Calculated properties

| Crystal | Symmetry | Functional | Remark | Top optical phonon [cm-1] |
|---|---|---|---|---|
| Pd7Cu | Fm-3m | GFN1-xTB (tight binding) | without LO-TO splitting | 202 |